Computed values

substitutional Zr on the Al site at the Σ3 (112)[1-10] symmetric tilt grain boundary of CsCl-type NiAl, 0.80 nm² per solute atom / r2SCAN (remark: not checked against measurements) / minimum segregation energy over all sites, relative to a substitutional site in bulk NiAl (negative if bound): -0.18 eV
S_Al at the NiAl(110)/α-quartz SiO2(0001) coincidence interface with O-terminated SiO2, solute replacing Al, d = 0.8 Å from the interface plane, solute density 1/1.74 nm⁻², coincidence cell 15:8, twist 30°, ε(SiO2) = 2.9%, 0.8% / r2SCAN (remark: not checked against measurements; an idealized interface, with no sites tried inside the SiO2; the partner has distorted; a lower, rearranged form isn't counted; the solute relaxes over 1 Å off that site) / impurity segregation energy with respect to a substitutional lattice site in bulk NiAl (negative if bound): -2.74 eV